Computed values

Q: What does HSE06 on r2SCAN geometries give for a Ga atom (bonded to 5 O; 2.73 Å from the defect) at an O vacancy (charge +2; the missing O was bonded to 3 In and 1 Ga; nearest metals In at 2.4 Å, In at 2.6 Å, Ga at 2.7 Å, In at 3.0 Å and Zn at 3.6 Å) in underdense amorphous InGaZnO₄ of density 4.75 g/cm³ (remark: such values missed their lab check; a learned potential made the glass; the structure isn't a minimum in HSE06; includes a lasting rearrangement of the glass)?
A: The ⁷¹Ga quadrupolar coupling constant C_Q is -21.9 MHz.

Task: estimate the HSE06 on r2SCAN geometries result for a Ga atom (bonded to 4 O at 1.83 to 1.90 Å) in amorphous Ga2O3 (defect-free, quenched sample 4) (remark: such values missed their lab check; a learned potential made the glass).
Answer: ⁷¹Ga quadrupolar coupling constant C_Q 14.0 MHz